With HSE06 on r2SCAN geometries, we obtain for a Ga atom (bonded to 4 O; 3.32 Å from the defect) at interstitial H (charge -1; as H on metal; nearest metals Ga at 1.6 Å, Ga at 3.3 Å, Zn at 3.5 Å, Zn at 3.5 Å and Ga at 3.6 Å) in amorphous InGaZnO4 of low density (4.75 g/cm³) (remark: such values missed their lab check; a learned potential made the glass; usually not the lowest form at this charge; includes a lasting rearrangement of the glass) a ⁷¹Ga QCC (C_Q) of 15.7 MHz.